Relaxed structures from a DFT study of interstitial O near the interface of amorphous SiO2 on amorphous InGaZnO4 (model 2)

They can include metastable forms and reference structures, such as a clean host or a free molecule. Learned potentials proposed many of the starting structures, and made any amorphous part.

A periodic cell (Ga20In20O151Si35Zn20, charge -2), relaxed in r2SCAN:
246
Lattice="11 0 0 0 11 0 0 0 26.7144" pbc="T T T"
Zn 9.145 1.52 0.028
O 3.628 9.126 0.11
In 10.99 9.237 0.068
O 6.814 1.374 0.475
Zn 10.968 3.705 0.626
O 6.768 6.575 0.647
Zn 5.853 10.879 0.847
O 6.779 9.235 0.925
O 9.733 10.851 0.85
O 6.94 3.869 1.048
Ga 2.631 10.625 1.1
Zn 2.658 7.672 1.182
O 9.906 8.162 1.471
In 5.454 5.168 1.648
O 3.782 6.235 1.626
Zn 2.635 2.68 1.709
O 4.27 0.047 1.842
O 1.504 9.324 1.774
O 9.796 2.651 1.894
O 9.138 5.392 2.002
O 1.747 1.037 2.112
O 1.258 4.135 2.085
Zn 10.601 0.861 2.342
Zn 10.649 6.659 2.33
In 8.465 9.399 2.269
O 4.003 3.629 2.674
In 8.013 3.351 2.782
O 1.442 6.958 2.888
In 2.769 5.367 3.254
O 7.678 7.865 3.5
Ga 4.577 10.262 3.502
O 8.957 10.999 3.505
O 6.647 2.078 3.607
O 6.724 5.129 3.563
Ga 8.361 6.191 3.591
Ga 1.582 8.671 3.59
In 0.038 3.632 3.703
O 3.45 8.841 3.79
O 6.372 10.243 3.777
Zn 4.822 2.438 3.999
Zn 1.934 0.815 4.163
O 0.247 1.682 4.27
O 10.041 6.573 4.378
O 3.847 0.7 4.469
Ga 7.369 0.66 4.509
O 9.178 3.979 4.455
O 4.226 6.206 4.554
O 0.878 10.061 4.601
Zn 6.841 8.663 5.047
Zn 10.131 0.208 5.106
O 1.548 4.616 5.062
Ga 5.706 5.223 5.191
Ga 3.654 7.751 5.458
O 4.562 3.644 5.585
O 1.694 7.806 5.557
O 8.633 1.311 5.75
O 4.984 9.076 5.954
Ga 2.777 3.652 6.147
In 0.187 6.331 6.076
O 6.576 6.77 6.117
O 8.183 9.609 6.144
O 6.125 0.983 6.309
O 2.435 1.826 6.419
In 8.999 3.252 6.422
O 7.008 4.271 6.352
Ga 1.044 9.481 6.445
In 4.231 0.131 6.509
O 10.971 10.986 6.929
O 3.873 6.875 7.141
Zn 6.07 2.766 7.182
O 9.505 5.327 7.182
Zn 7.785 0.402 7.33
Ga 7.668 5.811 7.283
O 2.631 9.915 7.273
Ga 0.882 1.488 7.421
O 10.854 3.01 7.452
Zn 5.549 7.835 7.456
O 10.799 8.346 7.461
Ga 8.985 8.863 7.563
O 2.799 4.163 7.909
O 7.986 2.313 8.152
O 1.014 6.119 8.181
Ga 2.921 5.991 8.379
O 8.141 7.426 8.361
O 4.372 0.602 8.616
Zn 10.918 4.545 8.618
Zn 3.291 2.499 8.84
O 8.33 10.138 8.823
O 5.357 3.077 8.968
O 1.619 1.43 9.123
O 7.137 5.256 9.054
O 5.381 8.721 9.093
Ga 0.596 7.816 9.207
In 3.506 9.688 9.153
O 2.502 7.753 9.613
Ga 8.566 2.718 9.809
O 4.104 5.746 9.847
Ga 8.66 6.18 9.784
Ga 5.602 4.651 9.896
Zn 9.803 10.587 10.017
O 0.435 9.558 10.06
O 9.9 1.514 10.241
O 9.449 4.394 10.169
O 10.283 7.052 10.244
In 7.027 8.962 10.273
In 5.276 1.347 10.374
Ga 0.646 1.987 10.542
O 3.678 2.623 10.84
O 1.015 3.787 10.903
O 7.315 2.157 11.103
Ga 3.648 7.078 11.149
O 3.452 10.544 11.064
O 7.843 7.124 11.175
O 6.069 10.63 11.32
O 8.707 9.734 11.541
Ga 2.73 3.888 11.661
O 5.879 4.73 11.743
In 1.539 10.08 11.737
Zn 10.54 4.674 11.901
O 5.254 7.841 11.907
O 0.883 1.068 12.115
In 9.635 7.935 12.224
O 2.947 5.658 12.264
O 2.671 8.242 12.331
In 7.634 0.407 12.417
Zn 6.892 3.382 12.664
In 4.387 9.646 12.744
In 6.657 6.405 12.753
O 10.731 6.284 12.872
Zn 1.435 6.992 13.162
O 0.269 9.05 13.308
O 2.628 3.36 13.44
O 6.202 1.822 13.517
O 8.066 4.705 13.546
O 10.342 3.437 13.623
O 8.137 7.556 13.831
O 2.424 10.479 13.819
O 8.971 0.693 13.867
In 0.963 2.075 13.891
O 5.594 10.447 14.206
In 3.471 5.033 14.261
O 5.285 6.162 14.433
Si 1.124 9.821 14.485
Si 9.171 4.069 14.578
Si 5.624 0.96 14.768
O 0.159 0.027 15.028
O 2.15 6.436 15.073
O 4.167 1.504 15.243
Si 9.519 10.947 15.153
Si 8.145 8.076 15.357
O 8.948 9.462 15.356
O 8.308 3.004 15.455
O 4.009 8.178 15.621
Si 5.289 7.189 15.718
O 1.425 8.858 15.749
O 1.644 2.428 15.75
O 9.857 4.992 15.753
O 6.581 8.116 15.814
Si 2.5 7.699 16.037
O 6.603 1.117 16.07
Si 3.17 2.365 16.153
O 3.874 3.941 16.177
O 9.192 0.749 16.509
Si 7.994 1.825 16.505
O 8.836 7.197 16.507
O 5.088 6.184 16.978
Si 9.406 5.811 17.079
Si 4.675 4.691 17.433
O 2.525 7.397 17.61
O 3.196 1.864 17.68
O 5.969 3.85 17.805
O 8.277 5.029 17.936
O 8.004 2.38 18.022
O 10.574 6.178 18.14
O 0.765 0.728 18.415
Si 7.425 3.793 18.523
O 3.701 4.726 18.691
Si 2.054 1.686 18.807
O 1.46 3.122 19.247
Si 2.616 7.814 19.17
O 9.848 9.748 19.273
O 3.016 9.362 19.374
Si 10.874 10.992 19.571
Si 10.873 6.495 19.712
O 1.196 7.411 19.806
O 2.904 0.959 19.989
O 3.736 6.971 19.959
O 7.35 3.821 20.122
Si 3.825 5.38 20.179
O 10.016 1.092 20.41
O 0.088 5.058 20.449
O 9.737 7.397 20.446
Si 2.576 10.457 20.5
Si 1.258 3.94 20.634
Si 9.327 8.957 20.645
O 0.981 10.356 20.575
O 5.226 5.101 20.853
O 2.609 4.752 21.018
O 7.744 9.032 21.001
Si 6.561 4.408 21.421
O 1.012 2.805 21.742
Si 9.5 0.549 21.866
O 9.891 9.928 21.872
O 3.176 10.184 21.947
O 7.881 0.522 21.95
O 7.447 5.541 22.116
O 5.697 9.965 22.22
Si 7.289 10.014 22.252
O 6.137 3.224 22.412
O 4.567 1.201 22.936
Si 4.395 10.608 22.914
O 10.174 1.461 23.008
Si 0.56 2.297 23.204
O 9.646 5.002 23.392
O 8.858 7.41 23.376
Si 8.282 5.888 23.467
Si 5.25 2.521 23.566
O 7.807 9.678 23.748
O 1.567 1.34 24.041
O 4.006 3.49 24.026
O 0.576 3.593 24.139
O 0.951 6.147 24.167
Si 10.848 4.986 24.45
Si 8.87 8.642 24.443
O 4.144 10.017 24.384
O 3.204 7.538 24.668
O 7.465 5.58 24.789
O 10.287 9.245 24.842
O 6.114 2.154 24.852
Si 2.061 6.554 25.28
Si 4.111 8.71 25.35
O 5.622 8.148 25.478
Si 3.64 3.762 25.58
Si 1.478 1.446 25.679
O 2.794 5.131 25.738
O 8.216 8.076 25.823
O 8.234 3.067 25.931
O 10.389 5.044 26.018
O 2.708 2.505 26.215
O 1.725 10.952 26.229
O 0.122 2.065 26.263
Si 6.626 2.76 26.351
O 5.016 3.716 26.456
O 1.329 7.32 26.494
In 8.33 5.215 26.649
Si 6.79 7.988 26.584

A periodic cell (Ga20In20O151Si35Zn20, charge -2), relaxed in r2SCAN:
246
Lattice="11 0 0 0 11 0 0 0 26.7144" pbc="T T T"
O 6.625 0.866 0.023
O 1.362 7.147 0.055
In 10.933 9.019 0.107
O 3.736 9.245 0.094
Zn 10.643 3.369 0.503
O 7.336 3.261 0.571
Zn 5.308 10.561 0.637
O 6.992 6.822 0.764
O 9.523 10.484 0.941
O 6.701 9.277 0.95
Zn 2.761 7.846 1.309
Ga 2.254 10.835 1.301
Zn 2.281 2.817 1.53
O 9.91 7.895 1.519
O 3.948 6.44 1.729
Zn 10.851 6.243 1.841
O 3.992 0.169 1.865
O 1.46 9.28 1.85
O 0.906 4.429 2.004
O 9.8 2.553 2.1
O 8.958 5.309 2.059
Zn 10.312 0.694 2.283
O 1.323 1.084 2.343
In 8.449 9.185 2.322
In 5.781 6.671 2.536
In 7.974 3.464 2.71
O 3.4 3.436 2.892
O 1.354 6.908 3.011
In 2.775 5.399 3.217
O 6.577 2.119 3.443
O 7.418 7.697 3.477
Ga 4.473 10.361 3.503
O 8.922 10.871 3.54
In 0.07 3.533 3.694
O 6.758 5.125 3.651
Ga 1.492 8.617 3.682
Ga 8.593 6.074 3.77
O 3.428 8.862 3.761
O 6.279 10.261 3.778
Zn 4.736 2.517 3.918
Zn 1.841 0.895 4.273
Ga 7.287 0.725 4.445
O 4.428 6.351 4.418
O 3.773 0.753 4.506
O 9.24 4.179 4.469
O 0.834 10.088 4.637
O 9.83 6.973 4.748
O 0.33 1.9 4.883
Zn 10.112 0.253 5.132
O 1.557 4.715 5.12
Zn 6.814 8.725 5.12
Ga 5.742 5.213 5.297
O 4.553 3.734 5.537
Ga 3.675 7.801 5.45
O 8.595 1.41 5.625
O 1.737 7.855 5.591
O 4.982 9.096 5.995
In 0.225 6.335 6.1
O 8.193 9.645 6.138
O 6.141 1.017 6.241
Ga 2.787 3.723 6.166
O 6.606 6.782 6.169
In 9.105 3.289 6.414
O 7.059 4.271 6.384
In 4.235 0.195 6.522
Ga 1.036 9.528 6.487
O 2.581 1.896 6.589
O 10.949 0.019 6.979
O 3.92 6.775 7.041
Zn 6.173 2.748 7.228
Zn 7.832 0.421 7.262
O 9.546 5.318 7.261
Ga 7.729 5.825 7.308
O 2.644 9.956 7.279
Ga 0.903 1.534 7.381
Zn 5.535 7.803 7.49
O 10.829 8.384 7.495
Ga 9.013 8.867 7.542
O 10.863 3.026 7.584
O 2.82 4.207 7.939
O 8.052 2.294 8.12
O 1.053 6.162 8.191
Ga 2.958 6.027 8.376
O 8.176 7.451 8.379
O 4.459 0.597 8.616
Zn 0 4.58 8.699
Zn 3.304 2.492 8.791
O 8.364 10.161 8.79
O 5.394 3.084 8.966
O 1.637 1.406 9.116
O 7.175 5.266 9.068
O 5.392 8.703 9.113
Ga 0.636 7.84 9.215
In 3.539 9.729 9.153
O 2.56 7.782 9.576
Ga 8.607 2.735 9.785
O 4.172 5.797 9.822
Ga 8.703 6.186 9.793
Ga 5.633 4.658 9.897
Zn 9.861 10.603 9.957
O 0.485 9.57 10.079
O 9.467 4.407 10.2
In 7.079 8.979 10.242
O 9.912 1.522 10.28
O 10.334 7.052 10.251
In 5.281 1.363 10.399
Ga 0.67 2.011 10.51
O 3.693 2.663 10.81
O 1.038 3.826 10.856
O 7.337 2.196 11.071
Ga 3.708 7.116 11.126
O 3.515 10.603 11.059
O 7.889 7.149 11.171
O 6.132 10.645 11.312
O 8.771 9.753 11.506
Ga 2.751 3.929 11.632
O 5.892 4.753 11.75
In 1.595 10.136 11.735
Zn 10.577 4.712 11.896
O 5.305 7.862 11.909
O 0.936 1.117 12.096
O 2.975 5.705 12.228
In 9.685 7.962 12.213
In 7.731 0.455 12.342
O 2.727 8.291 12.296
Zn 6.921 3.404 12.649
In 6.705 6.429 12.745
In 4.452 9.672 12.724
O 10.787 6.318 12.876
Zn 1.478 7.066 13.153
O 0.336 9.067 13.319
O 2.655 3.422 13.418
O 6.247 1.819 13.473
O 8.108 4.741 13.509
O 10.384 3.474 13.596
O 9.033 0.741 13.825
O 8.191 7.579 13.824
O 2.477 10.522 13.802
In 1.004 2.118 13.867
In 3.508 5.104 14.223
O 5.602 10.457 14.225
O 5.334 6.206 14.432
Si 9.211 4.107 14.543
Si 1.186 9.864 14.482
Si 5.662 0.982 14.738
O 0.211 0.07 15.003
O 2.215 6.512 15.081
Si 9.571 10.991 15.111
O 4.218 1.566 15.216
Si 8.219 8.11 15.343
O 8.986 9.515 15.316
O 8.334 3.038 15.398
O 4.087 8.233 15.637
O 1.681 2.466 15.725
O 9.9 5.016 15.726
Si 5.352 7.225 15.723
O 6.667 8.117 15.841
O 1.503 8.934 15.765
O 6.648 1.142 16.035
Si 3.212 2.428 16.112
O 3.902 4.007 16.136
Si 2.575 7.77 16.052
O 9.245 0.795 16.467
Si 8.037 1.858 16.451
O 8.978 7.267 16.483
Si 9.46 5.846 17.048
O 5.128 6.223 16.982
Si 4.694 4.73 17.409
O 2.597 7.498 17.635
O 3.241 1.971 17.653
O 5.976 3.868 17.783
O 8.261 5.1 17.841
O 8.053 2.433 17.956
O 10.612 6.136 18.154
O 0.862 0.73 18.344
Si 7.457 3.839 18.443
O 3.707 4.764 18.662
Si 2.107 1.733 18.77
Si 2.662 7.856 19.211
O 9.938 9.745 19.201
O 1.456 3.114 19.302
Si 10.941 0.016 19.489
O 3.087 9.384 19.504
Si 10.917 6.5 19.714
O 1.223 7.444 19.802
O 2.99 1.017 19.929
O 7.438 3.853 20.04
O 3.756 6.975 19.994
O 10.032 1.14 20.238
Si 3.864 5.38 20.163
O 9.766 7.422 20.412
O 0.159 5.086 20.494
Si 2.627 10.563 20.53
Si 9.352 8.986 20.568
O 1.028 10.463 20.569
Si 1.303 3.938 20.693
O 5.293 5.107 20.783
O 7.755 9.063 20.912
O 2.685 4.721 21.031
Si 6.666 4.471 21.323
O 7.833 0.586 21.714
Si 9.453 0.631 21.675
O 9.877 10.018 21.764
O 1.079 2.84 21.854
O 7.575 5.646 21.921
O 3.203 10.481 22.01
Si 7.3 10.089 22.128
O 5.704 10.049 22.186
O 6.288 3.282 22.335
O 10.026 1.572 22.829
Si 4.468 10.726 22.976
O 4.794 1.284 23.25
Si 0.439 2.266 23.231
O 8.914 7.588 23.214
O 9.75 5.164 23.289
Si 8.393 6.047 23.267
Si 5.486 2.714 23.614
O 7.885 9.854 23.635
O 1.227 1.195 24.163
O 0.344 3.488 24.243
O 4.351 3.742 24.152
Si 8.917 8.775 24.326
O 4.141 9.941 24.337
O 7.531 5.765 24.547
O 0.91 5.991 24.517
Si 10.701 4.911 24.56
O 6.577 2.544 24.814
O 10.344 9.276 24.829
O 3.131 7.472 24.852
Si 4.112 8.67 25.343
Si 2.102 6.39 25.536
O 5.638 8.136 25.451
Si 4.35 4.26 25.73
O 8.209 8.292 25.713
Si 0.755 1.24 25.754
O 10.159 1.556 25.916
O 9.947 4.801 26.015
O 2.919 5.029 25.952
O 5.593 5.081 26.183
Si 6.227 2.418 26.416
O 1.287 10.832 26.413
Zn 8.579 0.695 26.534
In 7.75 5.17 26.465
Si 6.839 8.116 26.528
O 1.425 2.472 26.595
O 4.62 2.779 26.572

A periodic cell (Ga20In20O151Si35Zn20), relaxed in r2SCAN:
246
Lattice="11 0 0 0 11 0 0 0 26.7144" pbc="T T T"
In 0.008 9.119 0.102
O 3.51 9.081 0.134
O 7.175 1.801 0.244
Zn 9.105 1.307 0.284
In 8.472 6.027 0.302
Zn 10.77 3.665 0.64
O 7.29 4.213 0.582
O 6.645 7.069 0.796
O 6.84 9.689 0.756
Zn 5.991 0.47 0.856
O 9.764 10.634 0.999
Ga 2.611 10.572 1.102
Zn 2.638 7.586 1.221
O 9.66 7.871 1.288
O 4.342 0.111 1.702
Zn 2.429 2.601 1.72
O 3.914 6.271 1.7
O 1.463 9.242 1.806
O 9.644 2.549 1.897
O 1.093 4.127 2.024
O 1.709 0.893 2.174
O 9.166 5.404 2.211
In 8.4 9.336 2.271
Zn 10.634 0.757 2.459
In 7.845 3.488 2.511
Zn 10.65 6.75 2.517
In 5.674 6.676 2.623
O 3.594 3.383 2.963
O 1.473 6.915 2.955
In 2.787 5.267 3.188
O 6.63 2.029 3.361
Ga 4.639 10.325 3.381
O 7.458 7.669 3.452
O 8.979 10.872 3.542
Ga 1.7 8.662 3.636
In 10.973 3.615 3.704
O 6.739 5.094 3.652
O 3.602 8.814 3.667
O 6.435 10.214 3.718
Ga 8.468 5.998 3.926
Zn 4.849 2.436 4.025
O 0.2 1.671 4.249
Zn 1.969 0.885 4.277
Ga 7.398 0.714 4.439
O 4.423 6.276 4.426
O 3.92 0.647 4.457
O 9.126 4.123 4.455
O 10.018 6.834 4.515
O 0.969 10.061 4.62
Zn 10.129 0.139 5.148
O 1.517 4.658 5.057
Zn 6.907 8.703 5.109
Ga 5.72 5.156 5.345
Ga 3.744 7.743 5.46
O 1.829 7.811 5.539
O 4.566 3.66 5.609
O 8.668 1.372 5.664
O 5.064 9.026 5.963
Ga 2.75 3.639 6.108
In 0.268 6.341 6.126
O 6.676 6.742 6.111
O 8.316 9.595 6.103
O 6.205 0.978 6.213
O 2.378 1.81 6.261
In 9.053 3.272 6.435
O 7.039 4.24 6.419
In 4.332 0.081 6.485
Ga 1.111 9.495 6.458
O 0.002 10.979 6.931
O 4.007 6.686 7.032
O 9.562 5.322 7.163
O 2.718 9.899 7.246
Zn 7.886 0.4 7.286
Zn 6.162 2.694 7.262
Ga 7.741 5.802 7.329
Ga 0.908 1.494 7.404
O 10.905 3.027 7.438
O 10.885 8.328 7.433
Zn 5.602 7.759 7.487
Ga 9.063 8.845 7.567
O 2.807 4.121 7.877
O 8.047 2.28 8.139
O 1.081 6.103 8.176
Ga 2.986 5.957 8.348
O 8.2 7.421 8.36
O 4.447 0.619 8.567
Zn 0.018 4.511 8.69
Zn 3.355 2.509 8.838
O 8.386 10.131 8.782
O 5.411 3.064 8.997
O 1.688 1.427 9.075
O 7.187 5.26 9.072
O 5.426 8.731 9.059
Ga 0.668 7.819 9.215
In 3.554 9.718 9.156
O 2.583 7.752 9.535
Ga 8.602 2.695 9.821
O 4.162 5.742 9.807
Ga 8.718 6.175 9.814
Ga 5.655 4.644 9.915
O 0.506 9.576 10.015
Zn 9.839 10.573 10.02
O 9.966 1.505 10.169
O 9.483 4.381 10.164
O 10.335 7.068 10.228
In 7.059 8.951 10.276
In 5.28 1.335 10.414
Ga 0.704 1.981 10.5
O 3.686 2.627 10.826
O 1.035 3.804 10.819
O 3.493 10.584 11.05
O 7.353 2.144 11.109
Ga 3.694 7.073 11.118
O 7.881 7.12 11.18
O 6.096 10.613 11.306
O 8.735 9.736 11.52
Ga 2.736 3.899 11.638
O 5.902 4.728 11.749
In 1.568 10.099 11.725
Zn 10.562 4.649 11.915
O 5.291 7.845 11.873
O 0.913 1.088 12.084
O 2.978 5.666 12.224
In 9.654 7.937 12.246
O 2.695 8.251 12.264
In 7.629 0.387 12.441
Zn 6.911 3.374 12.678
In 4.398 9.631 12.74
O 10.76 6.28 12.847
In 6.681 6.404 12.766
Zn 1.465 6.998 13.124
O 0.287 9.056 13.273
O 2.6 3.38 13.408
O 6.169 1.821 13.497
O 8.071 4.718 13.541
O 10.336 3.447 13.618
O 8.15 7.572 13.831
O 2.432 10.469 13.793
O 8.979 0.703 13.863
In 0.951 2.077 13.877
In 3.476 5.031 14.244
O 5.597 10.452 14.19
O 5.278 6.177 14.416
Si 1.125 9.824 14.467
Si 9.165 4.077 14.583
Si 5.606 0.965 14.765
O 0.163 0.034 15.007
O 2.152 6.446 15.023
Si 9.521 10.96 15.156
O 4.151 1.495 15.266
O 8.29 3.006 15.439
Si 8.14 8.091 15.361
O 8.949 9.476 15.357
O 3.998 8.18 15.623
O 1.627 2.438 15.728
Si 5.282 7.194 15.714
O 1.413 8.859 15.726
O 9.832 4.994 15.768
O 6.572 8.125 15.8
Si 2.485 7.695 16.012
O 6.599 1.118 16.054
Si 3.146 2.374 16.156
O 3.859 3.947 16.161
O 9.192 0.77 16.507
Si 7.981 1.834 16.5
O 8.822 7.208 16.512
O 5.085 6.179 16.966
Si 9.355 5.81 17.089
Si 4.63 4.703 17.432
O 2.471 7.37 17.58
O 3.126 1.922 17.698
O 5.89 3.839 17.871
O 8.195 5.04 17.92
O 7.965 2.394 18.017
O 10.501 6.155 18.178
O 0.682 0.779 18.41
Si 7.37 3.796 18.531
O 3.61 4.775 18.657
Si 1.975 1.732 18.812
Si 2.539 7.837 19.126
O 1.372 3.148 19.304
O 2.923 9.394 19.288
O 9.741 9.799 19.272
Si 10.792 0.031 19.555
Si 10.808 6.526 19.729
O 1.118 7.46 19.778
O 2.82 0.983 19.986
O 3.65 7.015 19.952
O 7.321 3.829 20.144
Si 3.755 5.422 20.143
O 9.946 1.13 20.417
Si 2.494 10.466 20.439
O 0.043 5.117 20.519
O 9.666 7.436 20.464
O 0.899 10.368 20.546
Si 9.243 8.995 20.637
Si 1.205 3.986 20.678
O 5.188 5.16 20.77
O 2.58 4.774 21.028
O 7.66 9.049 21.038
Si 6.43 4.365 21.39
O 0.952 2.891 21.835
Si 9.412 0.581 21.856
O 9.81 9.96 21.876
O 3.128 10.146 21.862
O 7.789 0.548 21.958
O 7.273 5.455 22.233
O 5.891 3.179 22.317
Si 7.215 10.041 22.279
O 5.629 9.956 22.372
Si 4.253 10.588 22.918
O 4.409 1.177 22.998
O 10.063 1.496 23.014
Si 0.457 2.305 23.245
O 9.552 4.949 23.428
Si 8.223 5.844 23.445
O 8.74 7.361 23.414
Si 5.121 2.505 23.568
O 7.814 9.711 23.761
O 1.424 1.308 24.089
O 3.898 3.453 24.133
O 0.43 3.542 24.275
O 0.848 6.094 24.265
Si 8.835 8.644 24.419
O 3.836 10.004 24.359
Si 10.728 4.952 24.529
O 3.151 7.448 24.747
O 6.078 2.161 24.822
O 7.037 4.176 24.787
O 10.264 9.131 24.886
O 7.473 5.605 24.951
Si 3.957 8.735 25.343
Si 1.997 6.474 25.352
O 5.543 8.382 25.412
Si 1.302 1.385 25.719
Si 3.529 3.683 25.692
O 8.089 8.06 25.776
O 2.698 5.066 25.856
O 10.154 5.023 26.063
Si 6.497 3.211 26.159
O 10.897 1.961 26.293
O 2.512 2.458 26.286
O 1.581 10.9 26.286
Si 6.674 8.366 26.539
O 4.888 3.559 26.577
O 1.265 7.245 26.571

A periodic cell (Ga20In20O151Si35Zn20), relaxed in r2SCAN:
246
Lattice="11 0 0 0 11 0 0 0 26.7144" pbc="T T T"
In 0.008 9.066 0.048
O 3.508 9.107 0.116
In 8.474 5.964 0.185
Zn 9.07 1.229 0.282
O 7.059 1.617 0.268
Zn 10.755 3.593 0.648
O 7.237 4.143 0.697
O 6.698 7.04 0.758
O 6.805 9.617 0.882
Zn 5.925 0.322 1.006
O 9.767 10.579 0.997
Ga 2.557 10.55 1.11
Zn 2.679 7.598 1.227
O 9.712 7.82 1.256
Zn 2.397 2.567 1.741
O 3.963 6.277 1.688
O 4.249 0.085 1.786
O 1.45 9.199 1.81
O 9.591 2.479 1.853
O 1.075 4.096 2.04
O 1.65 0.874 2.175
O 9.14 5.39 2.165
In 8.473 9.281 2.252
Zn 10.708 6.64 2.409
Zn 10.593 0.748 2.469
In 5.732 6.676 2.592
In 7.924 3.486 2.651
O 3.612 3.372 2.922
O 1.497 6.869 2.95
In 2.843 5.263 3.178
O 6.623 2.032 3.383
O 7.483 7.687 3.454
Ga 4.583 10.298 3.454
O 8.953 10.849 3.542
Ga 1.653 8.62 3.643
O 6.777 5.116 3.675
O 3.554 8.79 3.704
In 0.06 3.622 3.787
O 6.381 10.221 3.762
Ga 8.503 6.042 3.885
Zn 4.833 2.426 4.034
Zn 1.935 0.851 4.288
O 0.18 1.658 4.27
Ga 7.374 0.696 4.448
O 9.171 4.116 4.449
O 4.447 6.283 4.411
O 3.879 0.655 4.494
O 10.067 6.818 4.475
O 0.933 10.037 4.622
O 1.55 4.658 5.075
Zn 6.896 8.712 5.117
Zn 10.094 0.111 5.16
Ga 5.731 5.173 5.345
Ga 3.733 7.736 5.456
O 4.567 3.672 5.599
O 1.812 7.8 5.551
O 8.648 1.372 5.661
O 5.045 9.03 5.972
Ga 2.767 3.64 6.138
In 0.259 6.35 6.136
O 6.669 6.756 6.125
O 8.32 9.598 6.105
O 6.189 0.983 6.238
O 2.375 1.818 6.289
In 9.051 3.27 6.441
O 7.044 4.244 6.418
In 4.317 0.088 6.513
Ga 1.099 9.493 6.466
O 10.993 10.982 6.935
O 3.999 6.677 7.023
O 9.56 5.327 7.15
Zn 7.874 0.406 7.298
Zn 6.163 2.704 7.271
Ga 7.742 5.811 7.33
O 2.701 9.902 7.261
Ga 0.899 1.494 7.417
O 10.903 3.034 7.44
O 10.875 8.33 7.442
Zn 5.583 7.763 7.495
Ga 9.055 8.851 7.579
O 2.814 4.126 7.903
O 8.05 2.285 8.143
O 1.078 6.104 8.183
Ga 2.985 5.969 8.358
O 8.201 7.422 8.366
O 4.433 0.624 8.588
Zn 0.028 4.51 8.703
O 8.376 10.138 8.789
Zn 3.349 2.505 8.855
O 5.412 3.068 9.006
O 1.677 1.428 9.089
O 7.194 5.256 9.072
O 5.418 8.739 9.066
Ga 0.665 7.823 9.221
In 3.542 9.723 9.172
O 2.58 7.752 9.536
Ga 8.602 2.702 9.826
O 4.181 5.766 9.803
Ga 8.719 6.18 9.818
Ga 5.659 4.65 9.919
O 0.506 9.581 10.021
Zn 9.836 10.576 10.025
O 9.961 1.508 10.179
O 9.487 4.386 10.165
O 10.333 7.074 10.232
In 7.045 8.955 10.294
In 5.282 1.341 10.428
Ga 0.697 1.985 10.516
O 3.687 2.632 10.836
O 1.034 3.811 10.819
O 7.353 2.151 11.112
Ga 3.708 7.082 11.122
O 3.495 10.591 11.064
O 7.882 7.125 11.182
O 6.098 10.623 11.32
O 8.733 9.742 11.526
Ga 2.733 3.904 11.642
In 1.568 10.109 11.733
O 5.905 4.736 11.753
Zn 10.561 4.654 11.921
O 5.301 7.86 11.882
O 0.917 1.097 12.099
O 2.99 5.67 12.219
In 9.658 7.946 12.249
O 2.7 8.257 12.262
In 7.638 0.397 12.45
Zn 6.917 3.383 12.68
O 10.764 6.288 12.844
In 6.691 6.41 12.772
In 4.399 9.642 12.759
Zn 1.472 6.997 13.111
O 0.288 9.071 13.273
O 2.6 3.39 13.412
O 6.186 1.83 13.503
O 8.082 4.727 13.531
O 10.344 3.455 13.62
O 8.16 7.583 13.834
O 2.438 10.471 13.802
O 8.998 0.73 13.86
In 0.957 2.086 13.894
In 3.494 5.034 14.241
O 5.604 10.465 14.204
O 5.292 6.181 14.419
Si 1.127 9.83 14.472
Si 9.173 4.091 14.581
Si 5.62 0.98 14.776
O 0.171 0.043 15.016
O 2.158 6.448 14.995
Si 9.527 10.985 15.159
O 4.165 1.521 15.263
O 8.939 9.506 15.348
O 8.295 3.028 15.444
Si 8.15 8.111 15.362
O 4.003 8.181 15.61
O 1.644 2.449 15.74
Si 5.293 7.203 15.714
O 1.414 8.855 15.722
O 9.84 5.018 15.755
O 6.582 8.135 15.8
Si 2.489 7.69 15.991
O 6.611 1.139 16.066
Si 3.164 2.393 16.164
O 3.867 3.97 16.17
O 9.204 0.797 16.51
Si 7.992 1.861 16.514
O 8.854 7.241 16.509
O 5.104 6.195 16.97
Si 9.367 5.832 17.079
Si 4.647 4.721 17.441
O 2.472 7.33 17.55
O 3.164 1.939 17.704
O 5.904 3.848 17.87
O 8.189 5.074 17.89
O 7.984 2.429 18.029
O 10.515 6.141 18.172
O 0.719 0.801 18.385
Si 7.384 3.834 18.534
O 3.646 4.803 18.679
Si 2.01 1.743 18.815
Si 2.528 7.849 19.079
O 2.902 9.414 19.18
O 9.756 9.811 19.223
O 1.426 3.164 19.313
Si 10.808 0.043 19.512
Si 10.82 6.537 19.719
O 1.109 7.5 19.741
O 3.632 7.062 19.94
O 2.848 0.972 19.982
O 7.346 3.912 20.145
Si 3.796 5.479 20.153
O 9.965 1.158 20.354
O 9.668 7.449 20.429
Si 2.5 10.443 20.378
O 0.106 5.142 20.517
O 0.907 10.376 20.508
Si 9.249 9.011 20.593
Si 1.262 4.008 20.686
O 5.256 5.318 20.758
O 2.648 4.783 21.046
O 7.665 9.072 20.988
Si 6.451 4.454 21.392
Si 9.404 0.614 21.784
O 1.001 2.903 21.835
O 3.148 10.02 21.772
O 9.812 9.997 21.815
O 7.78 0.582 21.854
O 5.755 3.219 22.167
Si 7.239 10.072 22.23
O 7.286 5.399 22.369
O 5.653 9.969 22.355
Si 4.228 10.515 22.847
O 4.278 1.127 22.862
O 10.042 1.53 22.946
Si 0.449 2.297 23.216
Si 5.025 2.45 23.356
O 9.611 5.046 23.448
O 8.718 7.43 23.374
Si 8.226 5.889 23.593
O 7.872 9.806 23.706
O 1.375 1.254 24.06
O 3.929 3.364 24.142
O 0.434 3.506 24.271
O 0.958 6.026 24.282
O 3.814 9.957 24.299
O 6.157 1.886 24.439
Si 8.858 8.701 24.374
Si 10.775 4.941 24.537
O 6.861 3.152 24.849
O 3.236 7.39 24.788
O 10.324 9.139 24.818
O 7.593 5.688 25.039
Si 3.982 8.73 25.339
Si 2.083 6.408 25.382
O 5.577 8.449 25.429
Si 1.235 1.321 25.688
Si 3.511 3.558 25.691
O 8.145 8.277 25.797
O 2.802 4.995 25.885
O 10.255 4.984 26.094
O 10.834 1.898 26.262
O 2.446 2.392 26.262
O 1.537 10.85 26.278
Si 6.472 3.082 26.476
Si 6.717 8.372 26.543
O 4.843 3.26 26.602
O 1.329 7.182 26.586
